First-principles data

YZr2Rh2Pt in I4/mmm by DFT-PBEsol => compression modulus 140 GPa
Ti4Si2CN in P-3m1 by DFT-r2SCAN => compression modulus 182 GPa